First-principles data

LAK on r2SCAN geometries predicts that an O atom (bonded to 4 Zn at 1.94 to 2.02 Å) in amorphous Ga-Zn oxide (Ga:Zn = 1:2) (defect-free, quenched sample 4) (remark: such values missed their lab check; a learned potential made the glass) has an oxygen-17 quadrupolar coupling C_Q of -2.44 MHz. r2SCAN with semicore states predicts that an O atom (bonded to 1 In and 2 Ga at 1.82 to 2.25 Å) in non-crystalline In–Ga–Zn oxide with [In]:[Ga]:[Zn] = 3:1:1 (melt-quench model no. 7, without defects) (remark: such values missed their lab check; a learned potential made the glass) has an oxygen-17 quadrupolar coupling C_Q of 3.96 MHz. LAK on r2SCAN geometries predicts that an O atom (bonded to 3 In at 2.03 to 2.22 Å) in amorphous In-Ga-Zn oxide (In:Ga:Zn = 5:1:6) (defect-free, quenched sample 5) (remark: such values missed their lab check; a learned potential made the glass) has an oxygen-17 quadrupolar coupling C_Q of 4.29 MHz. LAK on r2SCAN geometries gives an O atom (bonded to 3 In and 1 Zn at 1.96 to 2.30 Å) in amorphous indium-zinc oxide (2:1 In:Zn) (melt-quench model no. 5, without defects) (remark: such values missed their lab check; a learned potential made the glass; the sign means little, as η is near 1) an oxygen-17 quadrupolar coupling C_Q of 1.59 MHz. r2SCAN gives an O atom (bonded to 3 Ga; 3.08 Å from the defect) at interstitial H (charge -1; as a hydroxyl; nearest metals Ga at 2.2 Å, Ga at 2.4 Å, In at 2.7 Å, In at 3.0 Å and Ga at 3.2 Å) in amorphous indium-gallium oxide (1:5 In:Ga) (remark: such values missed their lab check; a learned potential made the glass; metals trap two of the electrons, and in HSE06 such forms are almost never as stable as charge +1; includes a lasting rearrangement of the glass) an oxygen-17 quadrupolar coupling C_Q of 6.20 MHz and a quadrupolar asymmetry of 0.27. r2SCAN predicts that an O atom (bonded to 1 In, 1 Ga and 1 Zn; 3.88 Å from the defect) at an O vacancy holding one H (charge +1; as H on metal; the missing O was bonded to 2 Ga and 1 Zn; nearest metals Ga at 1.9 Å, Ga at 1.9 Å, Zn at 2.3 Å, Zn at 3.6 Å and Zn at 3.7 Å) in amorphous In-Ga-Zn oxide (In:Ga:Zn = 1:4:1) (remark: such values missed their lab check; a learned potential made the glass) has an oxygen-17 quadrupolar coupling C_Q of 4.08 MHz and a quadrupolar asymmetry of 0.24. LAK on r2SCAN geometries gives an O atom (bonded to 2 In and 2 Ga; 3.85 Å from the defect) at an O vacancy holding one H (charge -1; as H on metal; the missing O was bonded to 2 In and 1 Ga; nearest metals Ga at 1.7 Å, In at 1.8 Å, In at 2.2 Å, Ga at 3.1 Å and Ga at 3.4 Å) in non-crystalline In–Ga–Zn oxide with [In]:[Ga]:[Zn] = 3:2:1 (remark: such values missed their lab check; a learned potential made the glass; it may ionize in a larger cell; metals trap two of the electrons, and in HSE06 such forms are almost never as stable as charge +1) an oxygen-17 quadrupolar coupling C_Q of -1.96 MHz. LAK on r2SCAN geometries gives an O atom (bonded to 1 In and 2 Ga; 3.44 Å from the defect) at an O vacancy (charge 0; the missing O was bonded to 1 In and 2 Ga; nearest metals Ga at 1.2 Å, In at 2.2 Å, Ga at 2.6 Å, Ga at 2.8 Å and Ga at 3.5 Å) in amorphous In-Ga oxide (In:Ga = 1:2) (remark: such values missed their lab check; a learned potential made the glass) an oxygen-17 quadrupolar coupling C_Q of 4.77 MHz. r2SCAN predicts that an O atom (bonded to 3 In and 1 Zn; 2.72 Å from the defect) at an O vacancy (charge +2; the missing O was bonded to 2 In and 1 Zn; nearest metals Zn at 1.7 Å, In at 2.5 Å, In at 2.6 Å, In at 3.4 Å and In at 3.5 Å) in non-crystalline In–Ga–Zn oxide with [In]:[Ga]:[Zn] = 10:1:1 (remark: such values missed their lab check; a learned potential made the glass) has an oxygen-17 quadrupolar coupling C_Q of -3.66 MHz and a quadrupolar asymmetry of 0.36. r2SCAN predicts that an O atom (bonded to 2 In, 1 Ga and 1 Zn; 3.72 Å from the defect) at an O vacancy (charge +2; the missing O was bonded to 2 In and 2 Zn; nearest metals In at 2.3 Å, In at 2.5 Å, Zn at 2.5 Å, Zn at 2.7 Å and Zn at 2.8 Å) in amorphous In-Ga-Zn oxide (In:Ga:Zn = 5:1:3) (remark: such values missed their lab check; a learned potential made the glass; includes a lasting rearrangement of the glass; the sign means little, as η is near 1) has an oxygen-17 quadrupolar coupling C_Q of -1.06 MHz and a quadrupolar asymmetry of 0.95. LAK on r2SCAN geometries predicts that an O atom (of a hydroxyl; neighbours Zn at 1.88 Å (which has 4 O), In at 2.11 Å (6 O); H at 0.980 Å; 0.98 Å from the defect) at interstitial H (charge -1; as a hydroxyl; nearest metals Zn at 2.3 Å, Ga at 2.5 Å, In at 2.7 Å, In at 3.0 Å and Ga at 3.1 Å) in non-crystalline In–Ga–Zn oxide with [In]:[Ga]:[Zn] = 2:3:1 (remark: such values missed their lab check; a learned potential made the glass; it may ionize in a larger cell; metals trap two of the electrons, and in HSE06 such forms are almost never as stable as charge +1; includes a lasting rearrangement of the glass; the sign means little, as η is near 1) has an oxygen-17 quadrupolar coupling C_Q of -5.59 MHz and a quadrupolar asymmetry of 0.94. HSE06 on r2SCAN geometries gives an O atom (bonded to 3 Zn; to 4 Zn without the defect; 3.97 Å from the defect) at interstitial H (charge +1; as a hydroxyl; nearest metals Zn at 2.4 Å, Zn at 2.4 Å, Zn at 2.5 Å, Ga at 2.6 Å and Zn at 2.6 Å) in non-crystalline In–Ga–Zn oxide with [In]:[Ga]:[Zn] = 1:3:6 (remark: such values missed their lab check; a learned potential made the glass) an oxygen-17 quadrupolar coupling C_Q of 3.05 MHz. HSE06 on r2SCAN geometries predicts that an O atom (bonded to 1 In, 1 Ga and 2 Zn; 2.44 Å from the defect) at an O vacancy holding two H (charge 0; as two H on metals; the missing O was bonded to 3 In and 1 Zn; nearest metals In at 2.0 Å, In at 2.1 Å, Zn at 2.5 Å, In at 2.6 Å and Zn at 3.2 Å) in non-crystalline In–Ga–Zn oxide with [In]:[Ga]:[Zn] = 2:1:3 (remark: such values missed their lab check; a learned potential made the glass) has an oxygen-17 quadrupolar coupling C_Q of 1.96 MHz. HSE06 on r2SCAN geometries gives an O atom (bonded to 3 Ga; 3.71 Å from the defect) at interstitial H (charge +1; as a hydroxyl; nearest metals Ga at 2.4 Å, Zn at 2.5 Å, Ga at 2.5 Å, Ga at 2.6 Å and Zn at 3.3 Å) in amorphous gallium-zinc oxide (2:1 Ga:Zn) (remark: such values missed their lab check; a learned potential made the glass) an oxygen-17 quadrupolar coupling C_Q of 5.95 MHz. r2SCAN predicts that an O atom (bonded to 2 Ga and 1 Zn; 2.66 Å from the defect) at an O vacancy (charge +2; the missing O was bonded to 3 Ga; nearest metals Ga at 2.2 Å, Ga at 2.5 Å, Ga at 2.6 Å, Ga at 3.1 Å and Zn at 3.1 Å) in amorphous gallium-zinc oxide (5:1 Ga:Zn) (remark: such values missed their lab check; a learned potential made the glass) has an oxygen-17 quadrupolar coupling C_Q of 5.32 MHz and a quadrupolar asymmetry of 0.58. r2SCAN predicts that an O atom (bonded to 1 In and 3 Zn; 3.55 Å from the defect) at interstitial H (charge -1; as H on metal; nearest metals Zn at 1.7 Å, In at 1.9 Å, In at 2.8 Å, Zn at 2.8 Å and Zn at 2.9 Å) in amorphous indium-zinc oxide (1:5 In:Zn) (remark: such values missed their lab check; a learned potential made the glass; usually not the lowest form at this charge) has an oxygen-17 quadrupolar coupling C_Q of 1.03 MHz and a quadrupolar asymmetry of 0.27. r2SCAN gives an O atom (neighbours Ga at 2.01 Å (which has 4 O), Zn at 2.05 Å (4 O), Zn at 2.06 Å (4 O), In at 2.23 Å (6 O); 2.28 Å from the defect) at an O vacancy (charge +2; the missing O was bonded to 2 Ga and 2 Zn; nearest metals Ga at 1.7 Å, Zn at 2.1 Å, Ga at 2.5 Å, Zn at 2.7 Å and Ga at 3.1 Å) in low-density a-InGaZnO₄ (ρ = 4.75 g/cm³) (remark: such values missed their lab check; a learned potential made the glass; includes a lasting rearrangement of the glass; the sign means little, as η is near 1) an oxygen-17 quadrupolar coupling C_Q of 3.99 MHz and a quadrupolar asymmetry of 0.88. LAK on r2SCAN geometries predicts that an O atom (of a hydroxyl; neighbours Ga at 1.89 Å (which has 4 O), Ga at 1.97 Å (5 O); H at 0.984 Å; 0.98 Å from the defect) at interstitial H (charge +1; as a hydroxyl; nearest metals Ga at 2.3 Å, Ga at 2.4 Å, In at 2.8 Å, Ga at 2.9 Å and In at 3.0 Å) in non-crystalline In–Ga–Zn oxide with [In]:[Ga]:[Zn] = 1:2:1 (remark: such values missed their lab check; a learned potential made the glass; includes a lasting rearrangement of the glass) has an oxygen-17 quadrupolar coupling C_Q of 7.61 MHz and a quadrupolar asymmetry of 0.41. r2SCAN with semicore states predicts that an O atom (bonded to 1 In and 2 Zn at 1.92 to 2.13 Å) in non-crystalline In–Ga–Zn oxide with [In]:[Ga]:[Zn] = 1:1:4 (melt-quench model no. 6, without defects) (remark: such values missed their lab check; a learned potential made the glass) has an oxygen-17 quadrupolar coupling C_Q of 4.28 MHz. LAK on r2SCAN geometries gives an O atom (bonded to 3 Ga; 3.66 Å from the defect) at an O vacancy (charge 0; the missing O was bonded to 3 Ga; nearest metals Ga at 2.1 Å, Ga at 2.1 Å, Ga at 2.3 Å, Ga at 3.0 Å and Ga at 3.2 Å) in amorphous Ga2O3 (remark: such values missed their lab check; a learned potential made the glass) an oxygen-17 quadrupolar coupling C_Q of 5.21 MHz. HSE06 on r2SCAN geometries gives an O atom (bonded to 3 In; to 4 In without the defect; 3.65 Å from the defect) at interstitial H (charge -1; as a hydroxyl; nearest metals In at 2.7 Å, In at 2.7 Å, In at 2.9 Å, In at 3.3 Å and In at 3.3 Å) in amorphous In-Zn oxide (In:Zn = 5:1) (remark: such values missed their lab check; a learned potential made the glass; metals trap two of the electrons, and in HSE06 such forms are almost never as stable as charge +1; includes a lasting rearrangement of the glass) an oxygen-17 quadrupolar coupling C_Q of 6.44 MHz. HSE06 on r2SCAN geometries predicts that an O atom (bonded to 2 In and 2 Zn; 2.92 Å from the defect) at interstitial H (charge +1; as a hydroxyl; nearest metals Zn at 2.4 Å, Zn at 2.4 Å, Zn at 2.5 Å, Zn at 2.6 Å and In at 2.6 Å) in amorphous indium-zinc oxide (1:2 In:Zn) (remark: such values missed their lab check; a learned potential made the glass; the sign means little, as η is near 1) has an oxygen-17 quadrupolar coupling C_Q of -2.95 MHz. r2SCAN with semicore states predicts that an O atom (bonded to 2 In and 2 Zn at 1.95 to 2.12 Å) in amorphous In-Zn oxide (In:Zn = 1:3) (defect-free, quenched sample 5) (remark: such values missed their lab check; a learned potential made the glass) has an oxygen-17 quadrupolar coupling C_Q of -2.45 MHz. HSE06 on r2SCAN geometries predicts that an O atom (bonded to 1 In, 2 Ga and 1 Zn; 3.10 Å from the defect) at interstitial H (charge -1; as H on metal; nearest metals Zn at 1.6 Å, Ga at 1.7 Å, Ga at 3.5 Å, In at 3.5 Å and In at 3.6 Å) in amorphous In-Ga-Zn oxide (In:Ga:Zn = 1:1:2) (remark: such values missed their lab check; a learned potential made the glass; usually not the lowest form at this charge) has an oxygen-17 quadrupolar coupling C_Q of 3.88 MHz.